Q: What does DFT (PBEsol) give for the (001) cubic MgS8V4 surface (F-43m) (slab thickness = 9.7 Å)?
A: The surface energy is 0.35 J m-2.

Q: What does HSE12s give for I substituting for Te (site 1 of 2) in Y8BTe4Se3 (R-3m) (1 in 8)?
A: The density of states within about 0.4 eV of the Fermi energy is 0.324 states/eV per atom.

Task: estimate the mTASK result for the (001) surface of CoPTe (P213) (11.5 Å film).
Answer: calculated band gap 0.43 eV

Task: estimate the hybrid DFT (HSE06) result for a neutral Ga-on-La antisite in tetragonal Au2GaLaSi (P4/nmm) (40-atom supercell, referenced to the pure elements) (remark: doubtful: it includes the strain energy of another functional's geometry).
Answer: ΔE_f 4.55 eV

Task: estimate the PET-OMat-S (machine-learned potential) result for tetragonal AlTi2Zn (P4/mmm).
Answer: enthalpy of formation -0.31 eV atom⁻¹

Q: What does r2SCAN+D3(BJ)-ATM give for the (110) cubic GaRhTiV surface (F-43m) (slab thickness = 8.6 Å)?
A: The net spin moment is 0.75 μ_B/atom.

Task: estimate the GAM result for a neutral In-on-Ga antisite (site 3 of 3) in trigonal AsGa3In3Sb5 (P3m1) (36-atom supercell, referenced to the pure elements).
Answer: ΔE_f -0.03 eV

Task: estimate the vdW-DF-cx result for a substitutional P impurity at the N site (site 2 of 3) in triclinic Hf5N5Sc (P-1) (substituted fraction x = 1/15).
Answer: density of states within about 0.4 eV of the Fermi energy 0.329 states/eV per atom

Q: What does DFT (PBEsol) give for the (10-10) surface of LuPtSn (P-62m) (12.8 Å film)?
A: The surface energy is 1.48 J m-2.

Q: What does DFT (r2SCAN) give for monoclinic GaInLu2O6 (C2/m)?
A: The conduction-band effective mass is 0.31 m_0.

Q: What does TM give for the (100) monoclinic Mo2Pd6Pt surface (C2/m) (slab thickness = 11.0 Å) (remark: doubtful: it includes the strain energy of another functional's geometry)?
A: The surface energy is 2.29 J m-2.

Q: What does DFT (r2SCAN) give for Ga4AlPSb4 (Imm2)?
A: The volume is 27.0 Å^3/atom.